We ran HSE on Li2Mg3CuAs3 in P3m1 and found that its theoretical least direct gap is 1.58 eV.
When K3BP2 in P4_2/mnm is calculated with r²SCAN, the density is 1.66 g/cm³, the energy above competing phases is 103 meV/atom and the cohesive energy is 3.04 eV/atom. As measured, K3BP2 (monoclinic) has a density of 1.802 g/cm³ (single crystal, X-ray density).
When Ag2MgTe2 in P-3m1 is calculated with r²SCAN, the net moment is 0.0 μB/atom.
We ran PBEsol+DMFT at 600 K with J = 0.9 eV, paramagnetic on RbRu2O5(OH) in Cm (j: 0.9, double counting: following, kelvin: 600) and found that its paramagnet's gap by DMFT is 0.8 eV, its paramagnet's largest lasting local moment along one axis by DMFT is 2.4 μB and its largest instantaneous local moment along one axis by DMFT is 2.72 μB.
We ran r²SCAN on VW4C4N in Pmm2 and found that its bulk modulus is 388 GPa.
We ran r²SCAN on Li2HgS2 in I4/mmm and found that its density is 3.49 g/cm³ and its cohesive energy is 2.88 eV/atom.
We ran r²SCAN+rVV10 on TaTl8S in P-3m1 and found that its energy of formation is -0.2 eV/atom.
When Tl2TeSe4 in Cmcm is calculated with HSE, the theoretical band gap is 0.8 eV.
We ran r²SCAN on ScTiAs2 in R-3m and found that its volume is 19 Å³/atom.
When scheelite RbRuO4 is calculated with r²SCAN, the theoretical least direct gap is 0.36 eV.
We ran GGA-PBE on Rb2HfTe3 in Cmc21 and found that its volume is 44 Å³/atom.
We ran r²SCAN+U on LiMn3O4 in C2/m and found that its energy of formation is -2.0 eV/atom.
When Fe9Co4Si3 in Fm-3m (double counting: fixed, kelvin: 600) is calculated with PBEsol+DMFT at 600 K with a fixed double counting, the magnetic ions' share of the states at the poorer edge of the gap by DMFT, taken as 0 if there is no gap or a wide band sets it is 0.0 %.
We ran HSE on Y3PS3 in R3c and found that its theoretical least direct gap is 1.57 eV.
We ran r²SCAN on KCo2(PO4)2 in R-3 and found that its largest atomic moment is 2.78 μB, its magnetisation is 0.00 T and its lead of parallel spins over the best other order is -6 meV per magnetic atom.
We ran r²SCAN+rVV10 on scheelite-type TlReO4 and found that its density is 7.18 g/cm³ and its cohesive energy is 5.28 eV/atom. As measured, TlReO4 (phase not stated) has a density of 6.89 g/cm³.